Formula & Space group & System & Theory & Result & experimental value \\
\hline
Ta2Nb2GeSi & P4mm & - & r2SCAN & formation enthalpy -0.40 eV/atom & - \\
AgNi₂Sn & P4/mmm, tetragonal & - & PBEsol & direction-averaged resistivity scaling figure of merit (ρ_0λ) 9.905 10⁻¹⁶ Ω m²; in-plane ρ_0 × λ (⊥ c) 9.868 10⁻¹⁶ Ω m²; (ρλ)_c 9.980 10⁻¹⁶ Ω m²; VRH Poisson's ratio 0.368; polycrystalline P-wave velocity 4.640 km s⁻¹; aggregate shear-wave velocity V_S 2.120 km s⁻¹ & - \\
Mo₃Se₄Te₂ & P-3m1, trigonal & - & rVV10 & c33 44.93 GPa; c44 2.71 GPa; VRH Poisson's ratio 0.320 & - \\
ScYIr4 & F-43m & - & HSE06 & DOS near E_F (about ±0.2 eV) 0.472 states/eV per atom & - \\
RbMgCl3 & Pm-3m & +0.5% biaxial strain in the (110) plane & r2SCAN & strain energy per atom 0.286 meV per atom; mean in-plane normal stress in the tension-positive convention 0.360 GPa & - \\
SnZnS₂ & R3m, rhombohedral & biaxial ε_∥ = +0.75%, (0001) plane & LDA & strain energy per atom 0.796 meV per atom; mean in-plane normal stress in the tension-positive convention 0.890 GPa & - \\
Li2BeGeSe4 & I-4 & on the lattice of Li2BeSiSe4 & r2SCAN & mean distance to the closest neighbouring atom 2.316 angstrom; mean distance between the germanium site and the 4 closest atoms 2.360 angstrom & - \\
PbHgSeTe & Cm, monoclinic & - & HSE06 & average electron effective mass 0.14 m₀ & - \\
ZnO & - & +2% [11-20] uniaxial strain & HISS & computed minimum direct band gap 3.442 eV; strain energy per atom 2.041 meV per atom; σ (uniaxial, tension positive) 2.805 GPa & unstrained ZnO (P63mc): band gap = 3.2 eV (300 K) \\
MgTe & R3m, rhombohedral & - & r2SCAN & computed band-gap energy 3.14 eV & MgTe (phase not stated): band gap = 3.49 eV \\
BaAgGa₃ & I4mm, tetragonal & biaxial ε_∥ = +2.4%, (001) plane & r2SCAN & softest optical mode frequency at q = 0 (negative if unstable) 60.29 cm⁻¹ & - \\
YNi₃Zn₂ & P6/mmm, hexagonal & - & SevenNet-l3i5 (machine-learned potential) & arithmetic mean of the Voigt and Reuss shear moduli 57.35 GPa; Young's modulus E in the Hill approximation 150.5 GPa; c11 200.2 GPa; c12 93.12 GPa; c13 93.13 GPa; c33 244.2 GPa & - \\